At the transition-state theory on rev-vdW-DF2//r²SCAN+rVV10 level, the reaction BCl3(g) + H* → BCl2* + HCl(g) (exchange with a surface group; the two bonds swap partners) at a surface Si atom on H-covered Si(001)-2×1 (A = 2.36 nm² per surface cell) (remark: not checked against measurements) shows a log10 of the rate of crossing the barrier in s⁻¹ (from the gas at 1 Torr, per free site, 400 °C) of -6.4, a log10 of the rate of crossing the barrier in s⁻¹ (from the gas at 1 Torr, per free site, 600 °C) of -4.3, a log10 of the rate of crossing the barrier in s⁻¹ (from the gas at 1 Torr, per free site, 800 °C) of -3.0, a log10 of the rate of crossing the barrier in s⁻¹ (from the gas at 1 Torr, per free site, 1000 °C) of -2.0, a log10 of the rate constant of crossing the barrier in s⁻¹ (from the adsorbed state, 400 °C) of 2.4 and a log10 of the rate constant of crossing the barrier in s⁻¹ (from the adsorbed state, 600 °C) of 4.7.
At the transition-state theory on rev-vdW-DF2//r²SCAN+rVV10 level, the etch step (*O)SiF3 + HCl(g) → *OH + SiClF3(g) (HCl breaking the last Si-O back bond; once the site has reacted with 1 HF) on hydroxylated α-quartz SiO₂(0001) surface with a geminal silanol density of 9.7 OH/nm² (surface area of 1.44 nm² per cell) (remark: r2SCAN+rVV10 missed its lab check on barriers) shows a log10 of the rate of crossing the barrier in s⁻¹ (from the gas at 1 Torr, per free site, 25 °C) of -22.1, a log10 of the rate of crossing the barrier in s⁻¹ (from the gas at 1 Torr, per free site, 250 °C) of -11.7, a log10 of the rate of crossing the barrier in s⁻¹ (from the gas at 1 Torr, per free site, 600 °C) of -6.1, a log10 of the rate constant of crossing the barrier in s⁻¹ (from the adsorbed state, 25 °C) of -15.8 and a log10 of the rate constant of crossing the barrier in s⁻¹ (from the adsorbed state, 250 °C) of -3.8.
According to transition-state theory on HSE06-D3(BJ)//r²SCAN+rVV10, the reaction BH3(g) + Cl* → BH2* + HCl(g) (exchange with a surface group; the two bonds swap partners) at a surface Ge atom next to Si on chlorine-terminated Si(001)-2×1 surface (in-plane supercell area of 2.36 nm²) (remark: not checked against measurements) has a log10 of the rate of crossing the barrier in s⁻¹ (from the gas at 1 Torr, per free site, 400 °C) of -8.2, a log10 of the rate of crossing the barrier in s⁻¹ (from the gas at 1 Torr, per free site, 600 °C) of -5.6, a log10 of the rate of crossing the barrier in s⁻¹ (from the gas at 1 Torr, per free site, 800 °C) of -4.0, a log10 of the rate of crossing the barrier in s⁻¹ (from the gas at 1 Torr, per free site, 1000 °C) of -2.9, a log10 of the rate constant of crossing the barrier in s⁻¹ (from the adsorbed state, 400 °C) of -0.2 and a log10 of the rate constant of crossing the barrier in s⁻¹ (from the adsorbed state, 600 °C) of 2.7.